| Crystal | Symmetry | Case | Method | Result |
|---|---|---|---|---|
| CoPtCu$_2$ | #139 | (100) face, 3.6 Å film | DFT (PBEsol) | electron work function 5.04 eV |
| In$_3$S$_4$ | #227 | - | PET-MAD-S 1.6 (machine-learned potential) | bulk modulus B$_0$ 61 GPa |